RaBaTi2S6 (space group #156) / r²SCAN / net magnetization 0.00 Bohr magnetons per atom
Li3AuO3 (space group #136) / HSEsol / net magnetization 0.00 Bohr magnetons per atom
Ce3MnBi5 (space group #193) / r²SCAN / net magnetization 0.76 Bohr magnetons per atom
GdRh4B4 (space group P42/nmc) / r²SCAN / net magnetization 0.80 Bohr magnetons per atom
Cs2PbF6 (space group #186) / r²SCAN / net magnetization 0.00 Bohr magnetons per atom
RbNbI3 (space group #194) / r2SCAN+rVV10 / net magnetization 0.00 Bohr magnetons per atom
Sr2FeTiO6 (space group P4/mmm) / r2SCAN+U / net magnetization 0.40 Bohr magnetons per atom
In4SiS4 (space group P-421c) / PBE / net magnetization 0.00 Bohr magnetons per atom
LuYI3Cl3 (space group #5) / r2SCAN+rVV10 / net magnetization 0.00 Bohr magnetons per atom
TiCrH4 (space group #166) / r²SCAN / net magnetization 0.00 Bohr magnetons per atom
silver hexaselenohypodiphosphate (Ag2PSe3) (space group #148) / optB86b-vdW / net magnetization 0.00 Bohr magnetons per atom
BaSrCuNbO6 (space group F-43m) / r²SCAN / net magnetization 0.00 Bohr magnetons per atom